Simulation summary

rhombohedral IrRu$_5$ (R32, #155), ε = -3% along [11-20], all other strain components zero | r2SCAN | mean nearest-neighbor separation: 2.633 Å | minimum first-shell coordination distance d$_{min}$ of Ru: 2.631 Å | distance from ruthenium to the furthest atom in its first coordination sphere: 2.717 Å
ordered Sn$_{0.5}$Ge$_{0.5}$O, two-dimensional structure | PBE | mean nearest-neighbor separation: 1.986 Å | thickness t measured between outermost atomic centres: 2.574 Å | a-axis length: 5.070 Å | cell length b: 5.485 Å | average distance from the Sn site to its 3 nearest neighbors: 2.165 Å
orthorhombic ordered W$_{0.25}$Mo$_{0.75}$Te$_2$ (Pmm2, #25), ε = +2% along [001], all other strain components zero | rev-vdW-DF2 | mean nearest-neighbor separation: 2.736 Å | minimum first-shell coordination distance d$_{min}$ of Te: 2.735 Å | distance from tellurium to the furthest atom in its first coordination sphere: 2.750 Å
tetragonal ordered Hf$_{0.5}$Ti$_{0.5}$N (P4/mmm, #123), shear strain of +3.6% between the [100] and [001] directions | PBE | mean nearest-neighbor separation: 2.208 Å | minimum first-shell coordination distance d$_{min}$ of Ti: 2.208 Å | distance from titanium to the furthest atom in its first coordination sphere: 2.216 Å
rhombohedral GaInO$_6$Sc$_2$ (R3, #146), (0001) plane strained biaxially by +1.5%, remaining dimensions unchanged | PBE | mean nearest-neighbor separation: 2.061 Å | minimum first-shell coordination distance d$_{min}$ of Sc: 2.085 Å | distance from scandium to the furthest atom in its first coordination sphere: 2.223 Å
monoclinic GeNiRuSi (Pm, #6), (001) plane strained biaxially by -3%, remaining dimensions unchanged | PBE | mean nearest-neighbor separation: 2.337 Å | minimum first-shell coordination distance d$_{min}$ of Si: 2.299 Å | distance from silicon to the furthest atom in its first coordination sphere: 2.628 Å
MoS$_4$Sn, two-dimensional structure | PBEsol | mean nearest-neighbor separation: 2.429 Å | thickness t measured between outermost atomic centres: 2.861 Å | a-axis length: 3.409 Å | cell length b: 6.429 Å | average distance from the Mo site to its 6 nearest neighbors: 2.413 Å
trigonal S$_2$Se$_2$SnTa (P3m1, #156), (0001) plane strained biaxially by -2.4%, remaining dimensions unchanged | PBE+D3(BJ) | mean nearest-neighbor separation: 2.549 Å | minimum first-shell coordination distance d$_{min}$ of Sn: 2.536 Å | distance from tin to the furthest atom in its first coordination sphere: 2.641 Å
MoTe$_2$ (molybdenum ditelluride), two-dimensional structure | PBEsol | mean nearest-neighbor separation: 2.709 Å | thickness t measured between outermost atomic centres: 3.612 Å | a-axis length: 3.497 Å | average distance from the Te site to its 3 nearest neighbors: 2.709 Å
cubic FNSn (F-43m, #216) | PBEsol (remark: doubtful) | mean nearest-neighbor separation: 2.264 Å
monoclinic Mg$_3$N$_8$W$_2$Zn$_3$ (Pm, #6), (001) plane strained biaxially by +3%, remaining dimensions unchanged | PBEsol | mean nearest-neighbor separation: 1.962 Å | minimum first-shell coordination distance d$_{min}$ of Mg: 2.097 Å | distance from magnesium to the furthest atom in its first coordination sphere: 2.177 Å
orthorhombic AsB$_4$N$_3$ (Pmm2, #25), (100) plane strained biaxially by +1%, remaining dimensions unchanged | PBEsol | mean nearest-neighbor separation: 1.658 Å | minimum first-shell coordination distance d$_{min}$ of B: 1.577 Å | distance from boron to the furthest atom in its first coordination sphere: 1.698 Å
hexagonal C$_2$SiW (P6$_3$mc, #186), keeping the TiSiC$_2$ lattice | PBE | mean nearest-neighbor separation: 1.936 Å | average distance from the W site to its 4 nearest neighbors: 2.044 Å
tetragonal Ag$_2$In$_4$Sn (I4mm, #107), (100) plane strained biaxially by +2.4%, remaining dimensions unchanged | PBEsol | mean nearest-neighbor separation: 3.043 Å | minimum first-shell coordination distance d$_{min}$ of Ag: 2.856 Å | distance from silver to the furthest atom in its first coordination sphere: 3.602 Å
tetragonal F$_6$LiMnV (P4$_2$nm, #102), (110) plane strained biaxially by -2.25%, remaining dimensions unchanged | r2SCAN | mean nearest-neighbor separation: 1.948 Å | minimum first-shell coordination distance d$_{min}$ of Li: 1.932 Å | distance from lithium to the furthest atom in its first coordination sphere: 2.041 Å
Si6O (P-31c), on the lattice of Ge6O | PBEsol | mean nearest-neighbor separation: 2.419 Å | mean radius of the first coordination shell around the silicon site: 2.419 Å
rhombohedral InGaZnO$_4$ (IGZO) (R3m, #160), shear strain of +1.12% between the [0001] and [1-100] directions | PBEsol | mean nearest-neighbor separation: 1.984 Å | minimum first-shell coordination distance d$_{min}$ of Ga: 1.915 Å | distance from gallium to the furthest atom in its first coordination sphere: 1.974 Å
cubic BaCaHfO$_6$Ti (F-43m, #216), keeping the BaSrHfTiO$_6$ lattice | PBE | mean nearest-neighbor separation: 2.179 Å | average distance from the Ca site to its 12 nearest neighbors: 2.884 Å
ZrAl2Sn (Pmm2), -1% uniaxial strain along [100] | PBE (remark: doubtful: the differences between the cells may be largely numerical noise or rounding) | mean nearest-neighbor separation: 2.970 Å | minimum first-shell coordination distance d$_{min}$ of Al: 2.953 Å
monoclinic ordered Si$_{0.5}$Ge$_{2.5}$N$_4$ (Pm, #6), (001) plane strained biaxially by +1.5%, remaining dimensions unchanged | r2SCAN | mean nearest-neighbor separation: 1.821 Å | minimum first-shell coordination distance d$_{min}$ of N: 1.745 Å | distance from nitrogen to the furthest atom in its first coordination sphere: 1.887 Å
Ag3Cu4Al3 (P3m1), +4.5% biaxial strain in the (0001) plane, other dimensions held | r2SCAN | mean nearest-neighbor separation: 2.659 Å | minimum first-shell coordination distance d$_{min}$ of Ag: 2.786 Å | distance from silver to the furthest atom in its first coordination sphere: 2.927 Å
trigonal Al$_2$C$_4$Nb$_3$Ti$_3$ (P-3m1, #164), (0001) plane strained biaxially by +2%, remaining dimensions unchanged | r2SCAN | mean nearest-neighbor separation: 2.291 Å | minimum first-shell coordination distance d$_{min}$ of Al: 2.915 Å | distance from aluminum to the furthest atom in its first coordination sphere: 3.159 Å
SnS$_2$ (tin disulfide), two-dimensional structure, +4% uniaxial strain along the shortest lattice vector | PBEsol | mean nearest-neighbor separation: 2.542 Å | thickness t measured between outermost atomic centres: 2.910 Å | minimum first-shell coordination distance d$_{min}$ of Sn: 2.542 Å | distance from tin to the furthest atom in its first coordination sphere: 2.603 Å | transverse in-plane strain ε$_{trans}$: -0.991 %
trigonal Ga$_4$S$_2$SeTe (P3m1, #156) | PBE+D3(BJ) | mean nearest-neighbor separation: 2.443 Å | a-axis length: 3.764 Å | c: 15.84 Å | average distance from the Ga site to its 4 nearest neighbors: 2.460 Å
trigonal ordered Sn$_{0.5}$Ge$_{0.5}$S$_2$ (P-3m1, #164), shear strain of +3.38% between the [11-20] and [0001] directions | rev-vdW-DF2 | mean nearest-neighbor separation: 2.508 Å | minimum first-shell coordination distance d$_{min}$ of S: 2.462 Å | distance from sulfur to the furthest atom in its first coordination sphere: 2.566 Å
monoclinic MoS$_2$Se$_2$W (Cm, #8), ε = +1.6% along [010], all other strain components zero | PBE+D3(BJ) | mean nearest-neighbor separation: 2.448 Å | minimum first-shell coordination distance d$_{min}$ of S: 2.403 Å | distance from sulfur to the furthest atom in its first coordination sphere: 2.421 Å
AgLiTa2O6 (R3), on the lattice of NaLiTa2O6 | PBEsol | mean nearest-neighbor separation: 1.996 Å | average distance from the Ag site to its 6 nearest neighbors: 2.514 Å
hexagonal lithium phosphide (P6$_3$/mmc, #194), (11-20) plane strained biaxially by +1%, remaining dimensions unchanged | PBE | mean nearest-neighbor separation: 2.502 Å | minimum first-shell coordination distance d$_{min}$ of Li: 2.460 Å | distance from lithium to the furthest atom in its first coordination sphere: 2.794 Å
trigonal HfS$_2$Se$_2$Sn (P-3m1, #164), keeping the SnPtS$_2$Se$_2$ lattice | PBE+D3(BJ) | mean nearest-neighbor separation: 2.612 Å | average distance from the Hf site to its 6 nearest neighbors: 2.648 Å
monoclinic GePbTe$_2$ (C2/m, #12), keeping the SnGeTe$_2$ lattice | LDA | mean nearest-neighbor separation: 2.971 Å | average distance from the Pb site to its 6 nearest neighbors: 3.137 Å
rhombohedral CoIr (R-3m, #166), (0001) plane strained biaxially by -2.4%, remaining dimensions unchanged | PBEsol | mean nearest-neighbor separation: 2.547 Å | minimum first-shell coordination distance d$_{min}$ of Ir: 2.547 Å | distance from iridium to the furthest atom in its first coordination sphere: 2.572 Å
rhombohedral GeSeSn$_4$Te$_4$ (R3m, #160), (0001) plane strained biaxially by +2.4%, remaining dimensions unchanged | PBEsol | mean nearest-neighbor separation: 3.015 Å | minimum first-shell coordination distance d$_{min}$ of Ge: 2.944 Å | distance from germanium to the furthest atom in its first coordination sphere: 3.060 Å